HSE06 on r²SCAN+rVV10 geometries gives tetragonal (P42/nmc) HfO2 co-doped with La on 12.5% and Si on 6.25% of the cation sites, with compensating vacancies on 3.12% of the O sites (stress-free, Hf26La4Si2O62 SQS supercell, one configuration) (remark: the same calculation in r2SCAN+rVV10 missed its lab check; the tetragonal cell is distorted, and is tetragonal only on average) an energy difference from the polar Pca2_1 phase, E − E(Pca2_1) of -53.9 meV per formula unit.

DFT-PBEsol predicts that Hf0.5Zr0.5O2 in the tetragonal P42/nmc structure with Sc replacing 6.25% of the cations and H replacing 3.12% of the anions (stress-free, Hf15Zr15Sc2O62H2 SQS supercell, one configuration) (remark: the same calculation in r2SCAN+rVV10 missed its lab check) has an energy difference from the polar Pca2_1 phase, E − E(Pca2_1) of 45.9 meV per formula unit.

DFT-PBEsol predicts that non-polar orthorhombic (Pbcn) HfO2 with Se on 3.12% of the anion sites (no external stress, supercell composition Hf32O62Se2) (remark: not checked against measurements) has an energy difference from the polar Pca2_1 phase, E − E(Pca2_1) of 16.7 meV per formula unit.

r²SCAN+rVV10 predicts that O-deficient, Ho-doped monoclinic Hf0.5Zr0.5O2 (P21/c), 6.25% of cation sites holding Ho and 1.56% of O sites empty for charge neutrality (stress-free, Hf15Zr15Ho2O63 SQS supercell, one configuration) (remark: not checked against measurements) has an energy difference from the polar Pca2_1 phase, E − E(Pca2_1) of -28.7 meV per formula unit.

DFT-r2SCAN gives O-deficient, Ho-doped monoclinic Hf0.5Zr0.5O2 (P21/c), 12.5% of cation sites holding Ho and 3.12% of O sites empty for charge neutrality (stress-free, Hf14Zr14Ho4O62 SQS supercell, one configuration) (remark: not checked against measurements) an energy difference from the polar Pca2_1 phase, E − E(Pca2_1) of -29.4 meV per formula unit.

DFT (LDA) predicts that tetragonal ZrO2:Ba,Nb (P42/nmc, 6.25% Ba and 12.5% Nb relative to all cations) (stress-free, Zr26Nb4Ba2O64 SQS supercell, one configuration) (remark: the same calculation in r2SCAN+rVV10 missed its lab check; the tetragonal cell is distorted, and is tetragonal only on average) has an energy difference from the polar Pca2_1 phase, E − E(Pca2_1) of 3.3 meV per formula unit.

HSE06 on r²SCAN+rVV10 geometries gives HfO2:Al,Y (Pbcn, cation fractions 3.12% Al and 3.12% Y, compensating V_O on 1.56% of O sites) (stress-free, Hf30AlYO63 SQS supercell, one configuration) (remark: not checked against measurements) an energy difference from the polar Pca2_1 phase, E − E(Pca2_1) of 5.3 meV per formula unit.

r²SCAN+rVV10 gives the antipolar Pbca polymorph of ZrO2 co-substituted with lanthanum (3.12% of metal sites) and scandium (3.12% of metal sites) and compensated by oxygen vacancies (1.56% of oxygen sites) (stress-free, Zr30LaScO63 SQS supercell, one configuration) (remark: not checked against measurements) an energy difference from the polar Pca2_1 phase, E − E(Pca2_1) of -12.7 meV per formula unit.

DFT-PBEsol predicts that the antipolar Pbca phase of Hf0.5Zr0.5O2 with Ho substituted on 18.8% of the cation sites and 4.69% of the O sites vacant for charge compensation (stress-free, Hf13Zr13Ho6O61 SQS supercell, one configuration) (remark: not checked against measurements; the polar phase is strongly distorted; a more distorted form of the stress-free polar phase is lower; the antipolar phase is strongly distorted; a more distorted form of the stress-free antipolar phase is lower) has an energy difference from the polar Pca2_1 phase, E − E(Pca2_1) of -17.1 meV per formula unit.

r²SCAN+rVV10 predicts that antipolar orthorhombic (Pbca) Hf0.5Zr0.5O2 with Se on 1.56% of the anion sites (stress-free, Hf16Zr16O63Se SQS supercell, one configuration) (remark: not checked against measurements) has an energy difference from the polar Pca2_1 phase, E − E(Pca2_1) of -17.6 meV per formula unit.

DFT (LDA) predicts that Pbcn-phase HfO2 with Al and Mo substituting 12.5% and 6.25% of the cations, respectively (stress-free, Hf26Al4Mo2O64 SQS supercell, one configuration) (remark: not checked against measurements) has an energy difference from the polar Pca2_1 phase, E − E(Pca2_1) of 27.9 meV per formula unit.

DFT-PBEsol gives t-Hf0.75Zr0.25O2:Gd (P42/nmc) with 6.25% Gd on the cation sublattice and 1.56% charge-compensating V_O on the O sublattice (stress-free, Hf23Zr7Gd2O63 SQS supercell, one configuration) (remark: the same calculation in r2SCAN+rVV10 missed its lab check) an energy difference from the polar Pca2_1 phase, E − E(Pca2_1) of 27.7 meV per formula unit.

HSE06 on r²SCAN+rVV10 geometries predicts that ZrO2 + 6.25 at.% La + 3.12 at.% W (cation basis), orthorhombic Pbca, antipolar (stress-free, Zr29La2WO64 SQS supercell, one configuration) (remark: not checked against measurements) has an energy difference from the polar Pca2_1 phase, E − E(Pca2_1) of -6.6 meV per formula unit.

DFT-r2SCAN gives non-polar orthorhombic (Pbcn) HfO2 with La on 12.5% of the cation sites and compensating vacancies on 3.12% of the O sites, with the dopants clustered on neighbouring sites (no external stress, supercell composition Hf28La4O62) (remark: not checked against measurements; the polar phase is strongly distorted) an energy difference from the polar Pca2_1 phase, E − E(Pca2_1) of 41.5 meV per formula unit.

HSE06 on r²SCAN+rVV10 geometries predicts that antipolar orthorhombic (Pbca) Hf0.5Zr0.5O2 with Ge on 6.25% of the cation sites and Ti on 6.25% of the cation sites (stress-free, one quasi-random Hf14Zr14Ge2Ti2O64 cell) (remark: not checked against measurements) has an energy difference from the polar Pca2_1 phase, E − E(Pca2_1) of 34.3 meV per formula unit.

DFT-PBEsol gives tetragonal (P42/nmc) Hf0.75Zr0.25O2 with Sr on 3.12% of the cation sites and compensating vacancies on 1.56% of the O sites (stress-free, one quasi-random Hf23Zr8SrO63 cell) (remark: the same calculation in r2SCAN+rVV10 missed its lab check; the tetragonal cell is distorted, and is tetragonal only on average) an energy difference from the polar Pca2_1 phase, E − E(Pca2_1) of 29.6 meV per formula unit.

DFT-r2SCAN gives monoclinic (P21/c) HfO2 with Ba on 3.12% of the cation sites and Mo on 3.12% of the cation sites (stress-free, one quasi-random Hf30BaMoO64 cell) (remark: not checked against measurements) an energy difference from the polar Pca2_1 phase, E − E(Pca2_1) of -44.9 meV per formula unit.

DFT (LDA) gives monoclinic (P21/c) Hf0.5Zr0.5O2 with Pr on 6.25% of the cation sites and compensating vacancies on 1.56% of the O sites (stress-free, one quasi-random Hf15Zr15Pr2O63 cell) (remark: not checked against measurements) an energy difference from the polar Pca2_1 phase, E − E(Pca2_1) of -19.0 meV per formula unit.

r²SCAN+rVV10 gives antipolar Pbca ZrO2 co-doped with 3.12% La on the cation sublattice and 1.56% H on the anion sublattice (stress-free, Zr31LaO63H SQS supercell, one configuration) (remark: not checked against measurements) an energy difference from the polar Pca2_1 phase, E − E(Pca2_1) of -10.9 meV per formula unit.

DFT (LDA) gives the antipolar Pbca polymorph of HfO2 co-substituted with yttrium (12.5% of metal sites) and titanium (6.25% of metal sites) and compensated by oxygen vacancies (3.12% of oxygen sites) (stress-free, Hf26Y4Ti2O62 SQS supercell, one configuration) (remark: not checked against measurements; the polar phase is strongly distorted) an energy difference from the polar Pca2_1 phase, E − E(Pca2_1) of -5.3 meV per formula unit.

DFT-r2SCAN gives antipolar orthorhombic (Pbca) Hf0.5Zr0.5O2 with Ge on 6.25% of the cation sites and Ce on 6.25% of the cation sites (stress-free, one quasi-random Hf14Zr14Ge2Ce2O64 cell) (remark: not checked against measurements) an energy difference from the polar Pca2_1 phase, E − E(Pca2_1) of 16.4 meV per formula unit.

r²SCAN+rVV10 gives monoclinic P21/c Hf0.5Zr0.5O2 co-doped with Sr (3.12%) and W (3.12%) on the cation sublattice (stress-free, Hf15Zr15SrWO64 SQS supercell, one configuration) (remark: not checked against measurements) an energy difference from the polar Pca2_1 phase, E − E(Pca2_1) of -29.2 meV per formula unit.

DFT-PBEsol gives tetragonal Hf0.5Zr0.5O2:Y,W (P42/nmc, 12.5% Y and 6.25% W relative to all cations) (stress-free, Hf13Zr13Y4W2O64 SQS supercell, one configuration) (remark: the same calculation in r2SCAN+rVV10 missed its lab check; the tetragonal cell is distorted, and is tetragonal only on average) an energy difference from the polar Pca2_1 phase, E − E(Pca2_1) of -8.4 meV per formula unit.

r²SCAN+rVV10 gives antipolar orthorhombic (Pbca) HfO2 with N on 1.56% of the anion sites and H on 1.56% of the anion sites (no external stress, supercell composition Hf32O62NH) (remark: not checked against measurements) an energy difference from the polar Pca2_1 phase, E − E(Pca2_1) of -18.3 meV per formula unit.